Computed values

bare monoclinic HfO2(-111), one impact of a neutral 15 eV Ar atom, incident along the normal, on a line that passes 0.80 Å from O 1.2 Å below the top and 1.59 Å from Hf 1.2 Å below the top, slab at 0 K, depths below the host's highest atom, negative above it by r2SCAN molecular dynamics (remark: the total energy wasn't well conserved; one trajectory, not a mean) → ΔE_pot at 1.3 fs -0.03 eV, ΔE_pot at 8.9 fs -0.05 eV, ΔE_pot at 16.6 fs 0.10 eV, ΔE_pot at 24.3 fs 1.26 eV, ΔE_pot at 32.9 fs 5.75 eV, ΔE_pot at 41.6 fs 8.92 eV
a-SiO2 with an OH site density of 4.1 sites/nm², reaction O-[C3H9Si]* + MoO2Cl2 → O-MoOCl2(O[C3H9Si])* at a full inhibitor layer of hexamethyldisilazane (bound by SiMe3(NHSiMe3) + H* → SiC3H9* + SiC3H11N; 2.8 per nm²), 1.45 nm² periodic slab model by optB88-vdW//r2SCAN+rVV10 (remark: not checked against measurements; one patch of a glass that a learned potential made; the slab has a lower form) → transition-state energy referenced to the reactants at infinite separation 0.95 eV, activation barrier relative to the adsorbed state 1.50 eV, ΔE, separated reactants → adsorbed products -0.41 eV
amorphous InGaZnO4 of low density (5.24 g/cm³), In atom (neighbours O at 2.03, 2.08, 2.09, 2.17 and 2.36 Å; nearest metal Zn at 3.03 Å; 2.63 Å from the defect) at interstitial H (charge +1; as a hydroxyl; nearest metals Ga at 2.3 Å, Zn at 2.5 Å, In at 2.6 Å, Ga at 2.8 Å and Zn at 3.4 Å) by HSE06 on r2SCAN geometries (remark: such values missed their lab check, which had only other elements; a learned potential made the glass; includes a lasting rearrangement of the glass) → C_Q (e²qQ/h) of ¹¹⁵In 256 MHz, η (EFG) 0.53
reaction Me-amd* → CH3NC(CH3)NCH2* + H* on Ni-terminated δ-Ni2Si(100) (axes b < a < c), Me-amd: N,N'-dimethylacetamidinate by harmonic transition-state theory on optB88-vdW//rev-vdW-DF2 (remark: the same calculation in rev-vdW-DF2 missed its lab check on barriers) → base-10 logarithm of the forward reaction rate constant in s⁻¹ at 200 °C 4.3, base-10 logarithm of the forward reaction rate constant in s⁻¹ at 300 °C 5.8, base-10 logarithm of the forward reaction rate constant in s⁻¹ at 400 °C 6.9, log10(k_rev/s⁻¹) at 300 °C, per site at unit coverages 6.8
an isolated pair of neutral In and I atoms, lowest electronic state found, the interaction energy over the bare nuclei's repulsion by scalar-relativistic r2SCAN (remark: not checked against measurements) → screening function at an interatomic distance of 0.8 Å 0.0159, screening function at an interatomic distance of 0.9 Å 0.0114, screening function at an interatomic distance of 1 Å 0.00803, screening function at an interatomic distance of 1.1 Å 0.00564, screening function at an interatomic distance of 1.2 Å 0.00399, screening function at an interatomic distance of 1.3 Å 0.00285
P42/nmc tetragonal ZrO2, Al on 18.8% of cation sites, compensating O vacancies on 4.69% of O sites, fully relaxed, single Zr26Al6O61 SQS by DFT-HSE06 (remark: the same calculation in r2SCAN+rVV10 missed its lab check; the tetragonal cell is distorted, and is tetragonal only on average) → direction-averaged clamped-strain static permittivity 24.1, smallest principal static relative permittivity, strain-clamped 19.6, ε2^S (static, ε1^S ≤ ε2^S ≤ ε3^S, principal values) 24.9, maximum principal value of the clamped static dielectric tensor (constant strain) 27.7
bare MgO(100), etch step *OH + *OH → *O + H2O(g) (H2O forming from OH and a neighbouring OH; once the site has reacted with 2 HBr), 1.41 nm² cell by r2SCAN+rVV10 (remark: the saddle covers only a later part of the step; so low a frequency is only rough) → ν_imag(TS) (lower bound) 87 cm-1
hcp-Ti (31-43) twin GB by DFT-r2SCAN (remark: may depend on the cell's size) → nearest-neighbour Ti–Ti spacing (minimum) 2.62 Å